r2SCAN+rVV10 gives a (10-4) slab of TlI2 [P2_1/c] a surface energy σ of 0.2 J/m².

r2SCAN+rVV10 predicts that the (001) surface of Rb6PdGe4Cl24 [C2/m] has a surface energy σ of 0.1 J/m².

r2SCAN meta-GGA predicts that a (112) slab of tungsten hemiboride (W2B) [I4/mcm] has a surface energy σ of 3.5 J/m².

r2SCAN+rVV10 predicts that a (10-11) slab of Föppl-structure dilithium peroxide has a surface energy σ of 1.0 J/m².

r2SCAN meta-GGA predicts that a (10-11) slab of CaY4ReIr2AlH24 [P3m1] has a surface energy σ of 0.7 J/m².

r2SCAN meta-GGA gives a (11-20) slab of ferroelectric lithium metaniobate a surface energy σ of 1.2 J/m².

r2SCAN+rVV10 predicts that a (001) slab of ScSbS3 [P2_1/m] has a surface energy σ of 0.1 J/m².

r2SCAN meta-GGA gives a (12-31) slab of TaMo2 [P-3m1] a surface energy σ of 3.2 J/m².